DFT results

Crystal & Space group & Case & Theory & Result \\
\hline
tetragonal CaPbTe$_{2}$ (1 1 0) surface & P4/mmm & - & band alignment in G0W0 (on r2SCAN's bands) & G0W0 ionization potential 5.25 eV; electron affinity from one-shot GW 3.63 eV; VBO relative to Si (G_0W_0, lowest-energy facet, positive for a VBM below that of Si) -0.69 eV; lowest carrier injection barrier from silicon in single-shot GW -0.69 eV; electron barrier height Φ$_{e}$ from silicon at the most stable surface calculated with G0W0 0.99 eV \\
BeGeP2 & I-42d & (110) surface, atoms: as cut & band alignment in G0W0 (on r2SCAN's bands) & G0W0 ionization potential 6.06 eV; electron affinity from one-shot GW 4.25 eV \\